With r²SCAN, we obtain for Ti$_{6}$VZn$_{5}$ (No. 65) an average Bader volume of Ti of 12.2 Å3, an average Bader volume of V of 17.2 Å3 and an average Bader volume of Zn of 18.9 Å3. Calculations on Y$_{2}$Ru$_{4}$Ge$_{3}$P (No. 99) with r²SCAN yield an average Bader volume of Y of 15.2 Å3, an average Bader volume of Ru of 18.4 Å3, an average Bader volume of Ge of 16.7 Å3 and an average Bader volume of P of 16.4 Å3. Calculations on RbLi2PuCl6 (R-3) with r²SCAN+U yield an average Bader volume of Rb of 28.4 Å3, an average Bader volume of Li of 3.8 Å3, an average Bader volume of Pu of 20.3 Å3 and an average Bader volume of Cl of 33.6 Å3. With r²SCAN, we obtain for Ca$_{2}$Zn (No. 139) an average Bader volume of Ca of 19.9 Å3 and an average Bader volume of Zn of 51.0 Å3. Calculations on Cs2ThPo3 (C2/m) with r²SCAN+rVV10 yield an average Bader volume of Cs of 41.9 Å3, an average Bader volume of Th of 26.4 Å3 and an average Bader volume of Po of 57.8 Å3. Calculations on LaPdCuAl (No. 160) with r²SCAN yield an average Bader volume of La of 23.6 Å3, an average Bader volume of Pd of 26.4 Å3, an average Bader volume of Cu of 19.9 Å3 and an average Bader volume of Al of 12.4 Å3. With r²SCAN, we obtain for CaAu$_{2}$In$_{2}$ (No. 11) an average Bader volume of Ca of 14.6 Å3, an average Bader volume of Au of 28.1 Å3 and an average Bader volume of In of 23.4 Å3. With r²SCAN, we obtain for La$_{2}$Mg$_{3}$Zn$_{3}$Ge$_{3}$ (No. 189) an average Bader volume of La of 23.8 Å3, an average Bader volume of Mg of 6.8 Å3, an average Bader volume of Zn of 22.2 Å3 and an average Bader volume of Ge of 31.2 Å3.